DFT results

formula & symmetry & system & theory & remark & result \\
\hline
rhombohedral Al2GaScO6 & R3, No. 146 & - & G0W0 with the Bethe-Salpeter equation (from r2SCAN) & - & computed optical band gap (G0W0-BSE) 6.80 eV; lowest direct exciton energy (G0W0+BSE) 6.80 eV; computed Eb of the optical-gap exciton 0.58 eV \\
hexagonal CoMnGe2 & P63/mmc, No. 194 & - & r2SCAN & - & atomic volume 13.8 Å³ per atom \\
TlSr4Hf12TaO32 & P1 & - & HSE06 & - & computed E_gap 4.76 eV \\
monoclinic Hf3GaN5 & C2/m, No. 12 & - & r2SCAN & - & density 10.01 g/cm3; cohesion energy 6.62 eV/atom \\
monoclinic TiZrCu2O6 & C2/c, No. 15 & - & r2SCAN & - & net magnetization 0.00 Bohr magnetons per atom \\
LiMgCrVO4 & P2/m & - & r2SCAN+U & - & density 4.45 g/cm3 \\
trigonal WSc2 & P-3, No. 147 & - & r2SCAN & the magnetic order is undecided & maximum local magnetic moment 0.49 Bohr magnetons; μ_0M_s 0.01 T; modulus of the electron spin polarization P(EF) 3 %; E(lowest non-FM order) − E(FM) 0.0 meV per magnetic atom \\
YMnC & P42/nnm & - & r2SCAN & - & net magnetization 0.00 Bohr magnetons per atom \\
monoclinic ZnCoVTi2Si & P21/m, No. 11 & - & r2SCAN & - & atomic volume 13.8 Å³ per atom \\
VO & C2/m & (010) surface & r2SCAN & - & electron work function 2.89 eV \\
InVO4 & Cmmm & - & DD-RSH-CAM with spin-orbit coupling & - & computed E_gap 2.57 eV \\
rhombohedral NbHf3C4 & R-3m, No. 166 & - & r2SCAN & - & density 11.56 g/cm3; signed distance to the hull of all other phases (positive above) 5 meV per atom; cohesion energy 7.98 eV/atom; Fermi-level density of states 0.23 per eV per atom \\